First-principles data

Q: What does LAK on r²SCAN geometries give for an O atom (bonded to 4 Zn at 1.98 to 2.05 Å) in gallium zinc oxide (amorphous, 1 Ga per 5 Zn) (defect-free, melt-quenched sample 6) (remark: such values missed their lab check; a learned potential made the glass)?
A: The quadrupole coupling C_Q of ¹⁷O is 1.72 MHz.

Task: estimate the DFT (r2SCAN) result for interstitial P in zinc-blende GaP (F-43m) (net spin 0 μB at charge +1 and 1 μB at charge 0, in a metastable form at charge +1) (remark: such values missed their lab check).
Answer: emission width at 0 K (electron capture at charge +1) 0.11 eV

Q: What does DFT (r2SCAN) give for a substitutional B impurity at the Al site next to a substitutional Hf impurity at the Al site (B_Al–Hf_Al) in wurtzite aluminium nitride (P63mc) (in the q = -1 charge state) (remark: such values missed their lab check; the ground state's spin is unsure)?
A: The initial-state N 1s binding-energy shift from the perfect crystal (one atom 3.3 Å from the defect's centre) is -0.42 eV, the initial-state N 1s binding-energy shift from the perfect crystal (one atom 3.4 Å from the defect's centre) is 0.11 eV, the initial-state N 1s binding-energy shift from the perfect crystal (one atom 3.8 Å from the defect's centre) is -0.61 eV, the initial-state N 1s binding-energy shift from the perfect crystal (one atom 3.9 Å from the defect's centre) is -2.15 eV, the initial-state N 1s binding-energy shift from the perfect crystal (one atom 5.5 Å from the defect's centre) is -0.52 eV and the initial-state N 1s binding-energy shift from the perfect crystal (one atom 5.9 Å from the defect's centre) is -0.53 eV.

Q: What does PBEsol (partly with r²SCAN force constants) + T-matrix and Boltzmann transport give for Co on Sn's site in rutile SnO2 (P42/mnm) (neutral, 1 unpaired electron, 1e20 defects/cm³, averaged over directions) (remark: the same calculation in r2SCAN missed its lab check; leaves out scattering by the defect's spin or reorientation; sensitive to a small gap between the defect's levels)?
A: The lattice thermal conductivity at 200 K is 48.7 W/(m K), the lattice thermal conductivity at 400 K is 23.4 W/(m K) and the lattice thermal conductivity at 600 K is 15.4 W/(m K).

Q: What does DFT (r2SCAN) give for oxygen vacancy near the Si4O5N2/Si(001) interface (1.9 Å into the amorphous Si4O5N2 from interface 1, total charge 0, reaction: Si-Si + HF → Si-F + H-Si) (remark: one path at one site in one model; not checked against measurements)?
A: The forward barrier is 0.61 eV, the reverse barrier is 2.21 eV and the reaction energy (final less initial state) is -1.60 eV.

Task: estimate the r²SCAN+rVV10//rev-vdW-DF2 result for the reaction Ni(s) + N2O(g) → NiO(s) + N2(g) (remark: not checked against measurements).
Answer: electronic reaction energy -2.92 eV, reaction free energy with each gas at 1 bar (200 °C) -2.92 eV, reaction free energy with each gas at 1 bar (300 °C) -2.91 eV and reaction free energy with each gas at 1 bar (400 °C) -2.91 eV

Q: What does DLPNO-CCSD(T)/CBS//B3LYP-D4 plus ωB97M-V/SMD solvation give for the conversion of In(OH)2(NHInCl2(H2O))(H2O) into In(OH)2(NH2)(H2O) and InFCl2(H2O) by reaction with HF in water (solutes in molecular (undissociated) form, 1 M in pure water, implicit solvation only) (remark: checked against only a few measurements; the continuum hydrates HF too weakly)?
A: The Gibbs energy of reaction at 25 °C is -23.0 kJ/mol.

Task: estimate the transition-state theory on RPBE with r²SCAN+rVV10's prefactor result for a single Co adatom on Cu(100) with Ga in a quarter of its top layer (remark: not checked against measurements; the added element's arrangement is assumed).
Answer: rate per path of hopping in the easiest direction (25 °C) 110 s⁻¹, rate per path of hopping in the easiest direction (100 °C) 15000 s⁻¹, rate per path of hopping in the easiest direction (250 °C) 3.8e+06 s⁻¹ and rate per path of hopping in the easiest direction (400 °C) 8.3e+07 s⁻¹

Q: What does PBEsol on HSE06 geometries give for a substitutional Cl impurity at the O site next to a substitutional Ta impurity at the Zr site (Cl_O–Ta_Zr) in baddeleyite (zirconium(IV) oxide) (charge +1, spin 1/2, on the O site with 3 Zr at a mean 2.09 Å, about C1 symmetry, nucleus: Zr with 7 O at 2.04 to 2.25 Å, 3.34 Å from the atom with the most spin) (remark: not checked against measurements)?
A: The quadrupole coupling eQVzz/h of ⁹¹Zr is -27.6 MHz.

Task: estimate the hybrid DFT (HSE06) result for a substitutional La impurity at the Al site next to a substitutional Y impurity at the Al site (La_Al–Y_Al) in alpha-aluminum(III) oxide (R-3c) (charge +2, spin 1, about C1 symmetry, nucleus: O with 3 Al at 1.88 to 1.97 Å, 1 O at 2.14 Å and 1 Y at 2.52 Å, 7.27 Å from the atom with the most spin).
Answer: isotropic ¹⁷O hyperfine coupling a -30.6 MHz, axial ¹⁷O hyperfine coupling b (A∥ = a + 2b) -41.7 MHz, quadrupole coupling eQVzz/h of ¹⁷O -8.09 MHz, field-gradient asymmetry η 0.35, net spin on the atom (in its Voronoi cell) 0.510 electrons and net s spin on the atom (in its PAW sphere) 0.011 electrons

Q: What does B3LYP-D4/C-PCM give for the intermediate in the aqueous oxidation of the Si-H bond of Si(SiH3)2(OH)-H (a cluster model of silicon) by H2O2 with NH3 (3 further explicit waters, etchant at 1 mol/L, its parts already together, multistep oxidation; at this point: adduct)?
A: The Si-H distance (bond to the leaving group) is 1.489 Å.

Q: What does hybrid DFT (HSE06) give for a substitutional N impurity at the O site next to a substitutional Sn impurity at the Ga site (N_O–Sn_Ga) in monoclinic gallium sesquioxide (charge-state-specific ground-state geometry) (remark: the pair may not be bound; not checked against measurements)?
A: The change in formation energy at a hydrostatic volume change of -1.5% (charge +2, Fermi level at the valence band top) is 169 meV, the change in formation energy at a hydrostatic volume change of +1.5% (charge +2, Fermi level at the valence band top) is -165 meV, the change in formation energy at -2% biaxial strain in the (001) plane (charge +2, Fermi level at the valence band top) is 643 meV, the change in formation energy at +2% biaxial strain in the (001) plane (charge +2, Fermi level at the valence band top) is -416 meV, the change in formation energy at -1% strain under uniaxial stress along [100] (charge +2, Fermi level at the valence band top) is 132 meV and the change in formation energy at +1% strain under uniaxial stress along [100] (charge +2, Fermi level at the valence band top) is -124 meV.